Computed values

crystal, space group, method, result, lab value
Cr3Si, Pm-3n, r2SCAN, density 6.67 g cm⁻³; energy above the convex hull of competing phases -17 meV/atom; cohesion energy 3.94 eV/atom; DOS at the Fermi level 0.58 per eV per atom, "density 6.52 g/cm³ (A15, pycnometric)"
Nb4Ca5O15, P-3c1, r2SCAN, density 4.53 g cm⁻³; energy above the convex hull of competing phases 5 meV/atom; cohesion energy 6.49 eV/atom, -
MgHgS2, I-42d, r2SCAN+rVV10, density 5.03 g cm⁻³; energy above the convex hull of competing phases 54 meV/atom; cohesion energy 3.08 eV/atom, -
Zn7Cu, P-6m2, r2SCAN+rVV10, density 8.10 g cm⁻³; energy above the convex hull of competing phases 1 meV/atom; cohesion energy 2.04 eV/atom; DOS at the Fermi level 0.16 per eV per atom, -